N$_{\mathrm{O}}$-Zr$_{\mathrm{Hf}}$ in polar orthorhombic HfO$_2$ (Pca2$_1$, no. 29) (charge 0, spin 1/2, on the O site with 3 Hf at a mean 2.10 Å, about C1 symmetry, nucleus: Hf with 1 N at 2.10 Å and 6 O at 2.11 to 2.24 Å, 2.1 Å from the atom with the most spin) was studied in PBEsol on HSE06 geometries (remark: the electron may be partly the host's own; the isotropic part lacks core polarization), where its isotropic ¹⁷⁷Hf hyperfine coupling a equals -21.3 MHz and its axial ¹⁷⁷Hf hyperfine coupling b (A∥ = a + 2b) equals 0.48 MHz.
Within PBEsol on HSE06 geometries, F$_{\mathrm{O}}$-W$_{\mathrm{Hf}}$ in HfO$_4$Zr (Pc, no. 7) (polar orthorhombic phase, Hf and Zr in alternate (001) planes, charge +1, spin 1, on the O site with 2 Hf and 1 Zr at a mean 2.11 Å, about C1 symmetry, nucleus: Hf with 7 O at 2.03 to 2.24 Å, 3.42 Å from the atom with the most spin) (remark: hardly checked against measurements for such a metal; the isotropic part lacks core polarization) is found to have an isotropic ¹⁷⁷Hf hyperfine coupling a of 11.0 MHz and an axial ¹⁷⁷Hf hyperfine coupling b (A∥ = a + 2b) of 0.49 MHz.